{"formula": "rhombohedral HgMn4S2Te3", "sg": "R3m, #160", "xc": "r2SCAN+rVV10", "remark": "not the ground state", "total magnetic moment per atom [Bohr magnetons per atom]": 2.0}
{"formula": "tetragonal Fe4Ir intermetallic", "sg": "I4/m, #87", "xc": "DFT-PBEsol", "total magnetic moment per atom [Bohr magnetons per atom]": 2.0}
{"formula": "FeAgNi", "sg": "I4mm", "case": "on the lattice of FeRhNi", "xc": "MN15-L", "total magnetic moment per atom [Bohr magnetons per atom]": 1.2}
{"formula": "D03 Fe3Ga", "case": "P = 2 GPa", "xc": "DFT-r2SCAN", "total magnetic moment per atom [Bohr magnetons per atom]": 1.9}